Computed values

At the HISS level, Mo1 V7 (space group I4/mmm, tetragonal) shows a N(E) within ~0.2 eV of E_F of 1.054 states/eV per atom.
At the DFT-HSE06 level, Cu1 Fe1 Ni2 (space group P4/mmm, tetragonal) (fixed FePd2Cu cell) shows a N(E) within ~0.2 eV of E_F of 0.385 states/eV per atom, a degree of spin polarisation around E_F of -38.97 % and a largest on-site spin moment of 3.485 Bohr magnetons.
At the DFT-PBEsol level, RuCu4 (space group R-3m) shows a N(E) within ~0.2 eV of E_F of 0.693 states/eV per atom, a Hill-averaged shear modulus G_H of 68.97 GPa, a VRH-averaged elastic modulus E of 185.2 GPa, a single-crystal elastic constant C11 of 315.6 GPa, a single-crystal elastic constant C12 of 171.0 GPa and a single-crystal elastic constant C13 of 117.8 GPa.
According to revTPSS, Pd2 Ti3 (space group I4/mmm, tetragonal) has a N(E) within ~0.2 eV of E_F of 1.143 states/eV per atom.
According to DFT (LDA), Al3 Ni2 Ru1 (space group P-3m1, trigonal) has a N(E) within ~0.2 eV of E_F of 0.500 states/eV per atom.
At the r²SCAN+rVV10 level, Cr1 Ru1 Ta1 V1 (space group P4mm, tetragonal) shows a N(E) within ~0.2 eV of E_F of 0.351 states/eV per atom and an average electron speed at the Fermi level of 3.794 10⁵ m/s.
At the DFT-HSE06 level, Nb4B2SnSe (space group P-6m2) (on the lattice of Nb4B2SnS) shows a N(E) within ~0.2 eV of E_F of 0.303 states/eV per atom.
According to DFT-HSE06, C1 Zn2 (space group P63/mmc, hexagonal) has a N(E) within ~0.2 eV of E_F of 0.275 states/eV per atom.